First-principles data

When TiSi3O8 (Cmmm) is calculated with evGW0@r2SCAN, the calculated smallest direct gap is 4.731 eV.
We ran WC on lithia (No. 136) (+1% (001) biaxial strain) and found that its calculated smallest direct gap is 3.316 eV.
We ran r2SCAN+D3(BJ) on Bi₃AsSe₆ (No. 160) (-1% (0001) biaxial strain) and found that its calculated smallest direct gap is 0.432 eV.
When zinc-blende indium(III) phosphide (No. 216) (uniaxial [110] strain of +1.6%) is calculated with HSE06, the calculated smallest direct gap is 1.269 eV. In experiments on unstrained InP (cubic (-43m), F-43m), the band gap is 1.35 eV.
When ordered CdBr₁.₅Cl₁.₅ (No. 5) (under 1 GPa pressure) is calculated with HSE06, the calculated smallest direct gap is 3.805 eV.
We ran PBEsol on BiVO4 (Pbcn) and found that its calculated smallest direct gap is 2.460 eV.
We ran DD-PBE0 on Pb₂CdSnSe₄ (No. 160) (uniaxial [0001] strain of -0.8%) and found that its calculated smallest direct gap is 0.448 eV.
When BaIrRhO₆ (No. 149) is calculated with HISS (remark: doubtful), the calculated smallest direct gap is 1.125 eV.
We ran GW (G0W0@r2SCAN) on Ca₄N₂ClI (No. 187) (uniaxial [112̄0] strain of -2%) and found that its calculated smallest direct gap is 3.831 eV.
We ran rVV10 on Sn₂Bi₂STe₄ (No. 164) and found that its calculated smallest direct gap is 0.269 eV.
We ran r²SCAN on In3AlPAs3 (Pmm2) (at 2 GPa) and found that its calculated smallest direct gap is 0.920 eV.
We ran HSE06 on LaLuCu₂O₂Se₂ (No. 99) (+2% (100) biaxial strain) and found that its calculated smallest direct gap is 1.917 eV.
When AuGaTe₂ (No. 1) is calculated with TASK, the calculated smallest direct gap is 1.258 eV.
When disodium tellurate (No. 139) is calculated with PBEsol0, the calculated smallest direct gap is 4.543 eV.
When magnesium sulphate (No. 82) (uniaxial [001] strain of +0.5%) is calculated with LDA, the calculated smallest direct gap is 5.490 eV.
We ran DSH on Be2Cd3STe4 (R3m) and found that its calculated smallest direct gap is 1.625 eV.